DFT results

YScAl₂N₄ (C2/m), +4.5% isotropic strain within the (001) plane / r2SCAN meta-GGA / computed Eg 1.19 eV
Sc₂RuNi (P4/mmm) / r2SCAN meta-GGA / ΔHf -0.60 eV per atom
LiGa₃As₂Te₂ (P4̄m2) / HSE06 hybrid DFT / lowest Γ-point phonon frequency excluding acoustic modes (imaginary reported as negative) 44.63 1/cm
LuSc₃N₄ (P4̄3m) / r2SCAN meta-GGA / ΔHf -1.84 eV per atom
Cr2Rh (Fd-3m) / DFT-LDA / average volume per atom 11.7 Å3/atom
La₆Sn₃O₂ (I4/mmm) / TM / average volume per atom 28.5 Å3/atom
Sc₂HfAg (P4/mmm) / r2SCAN meta-GGA / lowest Γ-point phonon frequency excluding acoustic modes (imaginary reported as negative) 89.28 1/cm
ZrSn2S5Se (P3m1) / rVV10 / incompressibility 37 GPa